## AgHgPS4 [Pc]
r2SCAN shifted to the HSE06 gap results
long-wavelength refractive index: 2.55
electronic dielectric constant: 6.50
index of refraction at 589 nm: 2.75
long-wavelength Δn: 0.066
589 nm birefringence: 0.081
absorption threshold for vertical transitions at α = 1 μm⁻¹: 2.96 eV

## Y2Cu3AuAl4 [P-4m2]
DFT (r2SCAN) results
EFG Vzz (Y): 2.85 ×10²¹ V/m²
EFG asymmetry parameter η at the Y site: 0.17

## Rb3Mg2SnBr9 [P-3m1]
r2SCAN+rVV10 results
centroid of the occupied Br 4p PDOS (E_VBM = 0): -2.26 eV

## BaSr6Ca5 [Immm]
DFT (r2SCAN) results
atomic volume: 52 Å3/atom